Formula; Space group; System; Method; Remark; Result; experimental value
AlNi6Cu; No. 123; -; PBEsol; -; magnetization M 0.28 μ_B/atom; -
ordered Cd0.5Hg0.25Zn0.25S; No. 115; N_S (next to 2 Cd and 2 Hg), 1 of 16 replaced; r2SCAN; -; "calculated widest DOS gap near the Fermi level EF 0.993 eV; calculated energy separation between the highest filled and lowest empty states 0.000 eV"; -
ZrNiSi(001) slab; No. 129; 12.7 Å thick film; r2SCAN; -; work function Φ 2.97 eV; -
Rh14CuAl; No. 123; V_Rh^0 (site 1 of 5), 32-atom simulation cell; HSE12s; -; density of states within about 0.4 eV of the Fermi energy 0.839 states/eV per atom; -
Sc2Pd2Sn; No. 166; -; PBEsol; -; "elastic stiffness coefficient c33 198.0 GPa; elastic stiffness coefficient c44 34.64 GPa; Poisson's ratio νH in the Hill approximation 0.344; aggregate compressional wave velocity VP 4.587 km/s; transverse acoustic velocity vT in polycrystalline form 2.235 km/s; θD^el 286.3 K"; -
ordered WS0.5SeTe0.5; No. 156; Se_W^0 (next to 3 S and 3 Se), 24-atom supercell, referenced to the pure elements; mBEEF; doubtful: it includes the strain energy of another functional's geometry; E_f 5.07 eV; -
WC-type hafnium monosulfide; -; -; r2SCAN; -; "cell parameter a 3.393 angstrom; cell length c 3.435 angstrom"; a = 3.375, c = 3.435 Å (hexagonal)
ordered Sn0.5Ge0.25Si0.25; No. 186; V_Sn^0 (next to 1 Ge and 3 Sn), 32-atom simulation cell; HSE06; -; density of states within about 0.4 eV of the Fermi energy 0.230 states/eV per atom; -
Sc5As4Se(110) slab; No. 87; 6.0 Å thick film; PET-OMat-S (machine-learned potential); -; γ_surf 1.10 J/m^2; -
V3W3Mo2(010) slab; No. 71; 10.9 Å thick film; PBEsol; -; work function Φ 4.79 eV; -
Ni2Si (dinickel silicide); No. 225; (111) surface, 6.1 Å thick film; HSE06; -; work function Φ 4.51 eV; Ni2Si (Pnma): work function 4.94 eV
BaPdSe2; No. 63; -; PET-OMat-S+D3(BJ) (machine-learned potential); -; bulk modulus B 40 GPa; -
MoIr5(100) slab; No. 12; 12.2 Å thick film; r²SCAN+SOC; doubtful: it includes the strain energy of another functional's geometry; γ_surf 3.12 J/m^2; -
BaZn2InSn; No. 129; -; r²SCAN+SOC; -; ΔHf -0.46 eV/atom; -
ordered SrZnIn2.5Ga0.5; No. 38; -; LDA; doubtful: it includes the strain energy of another functional's geometry; ΔHf -0.37 eV/atom; -
PtSSe; No. 166; two-dimensional crystal, number of layers: 1; optB88-vdW; -; cleaving energy 0.46 J/m^2; -